First-principles data

At the r²SCAN level, AuCuPd2V6 [Amm2] (-1% uniaxial strain parallel to [001]) shows a longest center-to-vertex distance in the Cu coordination polyhedron of 3.181 Å and an avg. transverse strain ε_T of 0.419 %.

According to HSE, Cu2LiKBr4 [I222] (+0.5% uniaxial strain parallel to [010]) has a longest center-to-vertex distance in the Cu coordination polyhedron of 2.674 Å.

According to r²SCAN, chalcostibite CuSbS2 [Pnma] (at 4 GPa) has a longest center-to-vertex distance in the Cu coordination polyhedron of 2.278 Å and a ΔV/V of -6.410 %.

According to r²SCAN, CuRhTe4 [P2/m] (-1.6% uniaxial strain parallel to [100]) has a longest center-to-vertex distance in the Cu coordination polyhedron of 3.094 Å and an avg. transverse strain ε_T of 0.214 %.